At the MACE-MPA-0 (machine-learned potential) level, tetragonal AlCuNi (No. 107) shows an enthalpy of formation of -0.36 eV/atom.